formula  case  method  remark  result
AlN(10-10), with one NH2 on each top Al and one H on each top N  reaction N-AlMe2* + NH2 → N-AlMe(CH2)* + NH3 (hydrogen abstraction by a radical; following N-H* + AlMe3 → N-AlMe2* + CH4; the grafted Al is bonded to one N and one NH2 of the surface), 0.93 nm² cell  r²SCAN+rVV10  -  TS bond length of the new N-H bond 1.40 Å; TS bond length of the scissile C-H bond 1.24 Å; lower limit of the transition-state imaginary vibrational frequency 909 cm⁻¹
H/GaN(0001), with the reaction site excluded from the H coverage  reaction NH2* + H* → NH3(g) (recombinative desorption) at two neighbouring top atoms (B-NH2 and Ga-H), three-quarters of the surface atoms H-terminated, A = 1.05 nm² per cell  r²SCAN+rVV10  the reference surface relaxed to a lower form  transition-state interatomic distance of the N–H bond made in the reaction 1.44 Å; TS bond length of the Ga–H bond that is cleaved 1.79 Å; TS bond length of the B–N bond that is cleaved 1.55 Å; lower limit of the transition-state imaginary frequency 1200 cm⁻¹
bare GaN(10-10)  etch step *NH + HF(g) → F (on 1 Ga) + *NH-H (HF splitting its H-F bond; once the site has reacted with 1 HF), 0.99 nm² cell  r²SCAN+rVV10  -  N-H distance at the transition state (a bond that the reaction forms) 1.38 Å; scissile F–H bond length in the transition structure 1.10 Å; lower limit of the transition-state imaginary vibrational frequency 398 cm⁻¹
clean Mo(110)  reaction BuNH2 → C4H10N* + H* (by N-H scission; BuNH2 = butylamine), slab cell with a surface area of 1.12 nm²  r²SCAN+rVV10  -  d_TS(N–H) of the bond cleaved in the reaction 1.34 Å; lower limit of the transition-state imaginary frequency 1328 cm⁻¹